Computed values

amorphous In-Ga-Zn oxide (In:Ga:Zn = 2:1:3), In atom (bonded to 6 O; 3.65 Å from the defect) at interstitial H (charge -1; as H on metal; nearest metals Ga at 1.6 Å, Ga at 2.0 Å, Zn at 2.6 Å, Zn at 3.1 Å and In at 3.3 Å) / HSE06 on r2SCAN geometries (remark: such values missed their lab check, which had only other elements; a learned potential made the glass; usually not the lowest form at this charge) / quadrupole coupling C_Q of ¹¹⁵In -132 MHz
amorphous InGaZnO4 generated with a cooling rate of 270 K/ps, In atom (bonded to 5 O at 2.10 to 2.23 Å), pristine structure from quench run 4 / r2SCAN with semicore states (remark: such values missed their lab check, which had only other elements; a learned potential made the glass) / quadrupole coupling C_Q of ¹¹⁵In -62 MHz
amorphous oxide with a metal composition of In:Ga:Zn = 1:3:2, In atom (bonded to 6 O; 2.74 Å from the defect) at interstitial H (charge +1; as a hydroxyl; nearest metals Zn at 2.4 Å, Ga at 2.4 Å, In at 2.7 Å, Zn at 3.1 Å and In at 3.1 Å) / HSE06 on r2SCAN geometries (remark: such values missed their lab check, which had only other elements; a learned potential made the glass) / quadrupole coupling C_Q of ¹¹⁵In -217 MHz
amorphous In-Zn mixed oxide with a molar In-to-Zn ratio of 1:1, In atom (bonded to 5 O; 3.78 Å from the defect) at interstitial H (charge +1; as a hydroxyl; nearest metals Zn at 2.5 Å, Zn at 2.6 Å, Zn at 2.6 Å, Zn at 2.7 Å and Zn at 2.7 Å) / LAK on r2SCAN geometries (remark: such values missed their lab check, which had only other elements; a learned potential made the glass; the structure isn't a minimum in HSE06; includes a lasting rearrangement of the glass) / quadrupole coupling C_Q of ¹¹⁵In -250 MHz
amorphous oxide with a metal composition of In:Ga:Zn = 2:1:1, In atom (bonded to 6 O at 2.06 to 2.21 Å), pristine structure from quench run 4 / LAK on r2SCAN geometries (remark: such values missed their lab check, which had only other elements; a learned potential made the glass) / quadrupole coupling C_Q of ¹¹⁵In -153 MHz
amorphous In-Zn oxide (In:Zn = 5:1), In atom (bonded to 6 O at 2.14 to 2.32 Å), defect-free, quenched sample 2 / r2SCAN (remark: such values missed their lab check, which had only other elements; a learned potential made the glass) / quadrupole coupling C_Q of ¹¹⁵In -124 MHz / field-gradient asymmetry η 0.42
amorphous oxide with a metal composition of In:Ga:Zn = 3:1:1, In atom (bonded to 5 O; 3.10 Å from the defect) at interstitial H (charge -1; as H on metal; nearest metals Zn at 1.7 Å, In at 1.9 Å, Zn at 2.5 Å, Ga at 3.0 Å and In at 3.1 Å) / HSE06 on r2SCAN geometries (remark: such values missed their lab check, which had only other elements; a learned potential made the glass; usually not the lowest form at this charge) / quadrupole coupling C_Q of ¹¹⁵In -256 MHz
amorphous In-Ga mixed oxide with a molar In-to-Ga ratio of 1:1, In atom (bonded to 6 O; 3.43 Å from the defect) at interstitial H (charge -1; as H on metal; nearest metals Ga at 1.7 Å, In at 2.0 Å, Ga at 3.3 Å, In at 3.3 Å and In at 3.4 Å) / HSE06 on r2SCAN geometries (remark: such values missed their lab check, which had only other elements; a learned potential made the glass; usually not the lowest form at this charge) / quadrupole coupling C_Q of ¹¹⁵In -329 MHz
amorphous oxide with a metal composition of In:Ga:Zn = 1:2:1, In atom (bonded to 6 O; to 5 O without the defect; 3.16 Å from the defect) at an O vacancy (charge +2; the missing O was bonded to 1 In and 2 Ga; nearest metals Ga at 2.0 Å, In at 2.4 Å, Ga at 2.6 Å, Zn at 2.6 Å and In at 3.2 Å) / HSE06 on r2SCAN geometries (remark: such values missed their lab check, which had only other elements; a learned potential made the glass; includes a lasting rearrangement of the glass) / quadrupole coupling C_Q of ¹¹⁵In -284 MHz
amorphous In-Ga oxide (In:Ga = 1:5), In atom (bonded to 5 O; 3.87 Å from the defect) at an O vacancy (charge 0; the missing O was bonded to 4 Ga; nearest metals Ga at 1.3 Å, Ga at 1.6 Å, Ga at 2.3 Å, Ga at 2.3 Å and Ga at 3.4 Å) / r2SCAN (remark: such values missed their lab check, which had only other elements; a learned potential made the glass) / quadrupole coupling C_Q of ¹¹⁵In 429 MHz / field-gradient asymmetry η 0.77
amorphous oxide with a metal composition of In:Ga:Zn = 5:1:3, In atom (bonded to 5 O; 3.33 Å from the defect) at interstitial H (charge +1; as a hydroxyl; nearest metals In at 2.5 Å, In at 2.6 Å, In at 2.7 Å, In at 2.7 Å and In at 3.0 Å) / r2SCAN (remark: such values missed their lab check, which had only other elements; a learned potential made the glass; the sign means little, as η is near 1) / quadrupole coupling C_Q of ¹¹⁵In -217 MHz / field-gradient asymmetry η 0.90
amorphous In2O3 (a-In2O3), In atom (bonded to 6 O; 3.56 Å from the defect) at an O vacancy (charge +2; the missing O was bonded to 3 In; nearest metals In at 2.1 Å, In at 2.1 Å, In at 2.3 Å, In at 3.5 Å and In at 3.6 Å) / r2SCAN (remark: such values missed their lab check, which had only other elements; a learned potential made the glass; includes a lasting rearrangement of the glass) / quadrupole coupling C_Q of ¹¹⁵In -142 MHz / field-gradient asymmetry η 0.89
amorphous oxide with a metal composition of In:Ga:Zn = 10:1:1, In atom (bonded to 6 O; 2.61 Å from the defect) at interstitial H (charge +1; as a hydroxyl; nearest metals Zn at 2.4 Å, In at 2.6 Å, Ga at 2.6 Å, In at 2.7 Å and In at 2.8 Å) / HSE06 on r2SCAN geometries (remark: such values missed their lab check, which had only other elements; a learned potential made the glass; the sign means little, as η is near 1) / quadrupole coupling C_Q of ¹¹⁵In -129 MHz
amorphous oxide with a metal composition of In:Ga:Zn = 4:2:3, In atom (bonded to 5 O at 2.05 to 2.23 Å), pristine structure from quench run 4 / HSE06 on r2SCAN geometries (remark: such values missed their lab check, which had only other elements; a learned potential made the glass) / quadrupole coupling C_Q of ¹¹⁵In -296 MHz
amorphous In-Zn mixed oxide with a molar In-to-Zn ratio of 2:1, In atom (bonded to 6 O at 2.10 to 2.30 Å), pristine structure from quench run 1 / HSE06 on r2SCAN geometries (remark: such values missed their lab check, which had only other elements; a learned potential made the glass) / quadrupole coupling C_Q of ¹¹⁵In -192 MHz
amorphous oxide with a metal composition of In:Ga:Zn = 5:1:6, In atom (bonded to 4 O; to 6 O without the defect; 2.60 Å from the defect) at an O vacancy (charge 0; the missing O was bonded to 4 In; nearest metals In at 1.5 Å, In at 2.1 Å, In at 2.2 Å, In at 2.6 Å and Zn at 3.7 Å) / HSE06 on r2SCAN geometries (remark: such values missed their lab check, which had only other elements; a learned potential made the glass) / quadrupole coupling C_Q of ¹¹⁵In 413 MHz
amorphous oxide with a metal composition of In:Ga:Zn = 3:1:2, In atom (bonded to 5 O; to 6 O without the defect; 3.69 Å from the defect) at interstitial H (charge -1; as a hydroxyl; nearest metals Zn at 2.3 Å, In at 2.4 Å, In at 2.7 Å, In at 2.8 Å and In at 3.0 Å) / LAK on r2SCAN geometries (remark: such values missed their lab check, which had only other elements; a learned potential made the glass; metals trap two of the electrons, and in HSE06 such forms are almost never as stable as charge +1; includes a lasting rearrangement of the glass) / quadrupole coupling C_Q of ¹¹⁵In 147 MHz
amorphous oxide with a metal composition of In:Ga:Zn = 4:1:1, In atom (bonded to 5 O at 2.04 to 2.31 Å), pristine structure from quench run 2 / r2SCAN (remark: such values missed their lab check, which had only other elements; a learned potential made the glass) / quadrupole coupling C_Q of ¹¹⁵In -172 MHz / field-gradient asymmetry η 0.55
amorphous oxide with a metal composition of In:Ga:Zn = 1:1:2, In atom (bonded to 4 O and 1 H; to 5 O without the defect; 1.82 Å from the defect) at an O vacancy holding one H (charge +1; as H on metal; the missing O was bonded to 3 In and 1 Zn; nearest metals Zn at 1.9 Å, In at 2.2 Å, In at 2.3 Å, In at 2.7 Å and Zn at 3.6 Å) / r2SCAN (remark: such values missed their lab check, which had only other elements; a learned potential made the glass; includes a lasting rearrangement of the glass) / quadrupole coupling C_Q of ¹¹⁵In 297 MHz / field-gradient asymmetry η 0.83